{"formula": "HfTa₂SnSe₈", "sg": "P2/m", "case": "two-dimensional crystal, 1L", "xc": "MS1", "work function [eV]": 5.2}
{"formula": "GaO", "sg": "P41212", "case": "(001) surface, 9.0 Å film", "xc": "r2SCAN", "work function [eV]": 5.4}